First-principles data

Crystal  Symmetry  System  Functional  Computed band-gap energy [eV]
Hf₂C  P-31m  cell parameters taken from Nb₂C  HSE  0.00
Sn4ZnTe5  I4  -  HSE  0.00